Computed values

With r²SCAN+rVV10, we obtain for the orthorhombic PbBr2 (100) surface (Br termination above Pb and Br) a surface energy σ of 0.33 J/m².

Calculations on the CsNaMoO4·2H2O (001) surface [P212121] (Na termination above O) with r²SCAN yield a surface energy σ of 0.32 J/m².

With r²SCAN, we obtain for the Sr2Ag(AsO4)2 (010) surface [C2/m] (half a plane of O termination above Sr2AgAs2O4) a surface energy σ of 0.63 J/m².

With r²SCAN+rVV10, we obtain for the RbSb2 (100) surface [C2/m] (Rb termination above Sb) a surface energy σ of 0.26 J/m².